DFT results

r2SCAN+rVV10 gives the reaction Hf-O + H2S → Hf-SH + H-O of one molecule with one Hf-O bond in HfSiO4 glass (final state of the reaction at one typical site: 2.06 Å bond, attacked Hf with 6 O neighbors, leaving O with 3 Hf neighbors, angles to the bond 111° and 115°) (remark: a learned potential made the glass; other bonds change too; the attacked bond doesn't fully break) a d(Hf–O) between the attacked and leaving atoms of 2.21 angstrom, an internuclear distance r between the attacked hafnium and the sulfur of the attacking molecule of 2.75 angstrom, a distance between the S of the molecule and the transferred H of 2.71 angstrom and an O(leaving)–H(transferred) distance of 0.98 angstrom.
r2SCAN+rVV10 gives the reaction Hf-O + NH3 → Hf-NH2 + H-O of one molecule with one Hf-O bond in Hf2Si2O5N2 glass (post-reaction structure for one scissile bond (2.02 Å, chosen for a low TS), attacked Hf center bound to 6 O, leaving-group O to 2 Hf at 104° to the scissile bond) (remark: a learned potential made the glass; other bonds change too) a d(Hf–O) between the attacked and leaving atoms of 3.30 angstrom, an internuclear distance r between the attacked hafnium and the nitrogen of the attacking molecule of 2.38 angstrom, a distance between the N of the molecule and the transferred H of 2.11 angstrom and an O(leaving)–H(transferred) distance of 0.98 angstrom.